We ran r2SCAN+rVV10 on a NiWO₄(120) (P2/c)/FeP₂(010) (Pnnm) junction and found that its work of separation is 0.770 J/m², its d_min (film–substrate) is 1.59 angstrom and its interface dipole (ID) is -0.147 eV.

When a Si(100) (Fd3̄m)/CaP(101̄0) (P6̄2m) junction is calculated with r2SCAN+rVV10, the work of separation is 1.98 J/m², the d_min (film–substrate) is 2.27 angstrom and the interface dipole (ID) is 1.99 eV.

We ran r2SCAN+rVV10 on Pmc21 InGaN2(100) [wurtzite (11-20)] on I-42m Cu2ZnGeSe4(001) and found that its work of separation is 1.30 J/m², its d_min (film–substrate) is 1.91 angstrom and its interface dipole (ID) is 0.136 eV.

We ran r2SCAN+rVV10 on an YSi(111) (Cmcm)/NdSb(100) (Fm3̄m) junction and found that its work of separation is 1.35 J/m², its d_min (film–substrate) is 2.97 angstrom and its junction contact potential is -0.317 eV.

We ran r2SCAN+rVV10 on In(101) on TaN(10−11) (ε-TaN structure) and found that its work of separation is 1.67 J/m², its W_ad (capped at 2γ_metal) is 1.03 J/m², its contact angle (CA) is 0 ° and its interfacial separation is 1.84 angstrom.

We ran r2SCAN+rVV10 on bilayer ZrTeSe₄ (remark: this method failed a lab check: work of separation) and found that its work of separation is 0.276 J/m².

We ran r2SCAN+rVV10 on Fm-3m PbSe(111) on C2/m Ga4GeO8(20-1) and found that its work of separation is 0.252 J/m², its d_min (film–substrate) is 2.93 angstrom and its interface dipole (ID) is -1.24 eV.

When Fm-3m NbN(100) on Pm-3m SrTiO3(100) is calculated with r2SCAN+rVV10 (remark: this method failed a lab check: work of separation), the work of separation is 1.60 J/m².

We ran r2SCAN+rVV10 on a Ti₅Si₃(101̄0) (P6₃/mcm)/CaNb₂O₆(010) (Pbcn) junction (remark: this method failed a lab check: work of separation) and found that its work of separation is 2.57 J/m².

We ran r2SCAN+rVV10 on a SrO₂(001) (I4/mmm)/Mg₃P₂O₈(011) (P2₁/c) junction and found that its work of separation is 0.468 J/m², its d_min (film–substrate) is 1.95 angstrom and its interface dipole (ID) is -0.878 eV.

When a ZnSnF₆(011̄2) (R3̄)/SiC(110) (F4̄3m) junction is calculated with r2SCAN+rVV10, the work of separation is 1.71 J/m², the d_min (film–substrate) is 1.65 angstrom and the interface dipole (ID) is 0.232 eV.

We ran r2SCAN+rVV10 on a ScN(100) (Fm3̄m)/MgBr₂(0001) (P3̄m1) junction and found that its work of separation is 0.312 J/m², its d_min (film–substrate) is 3.17 angstrom and its interface dipole (ID) is 0.551 eV.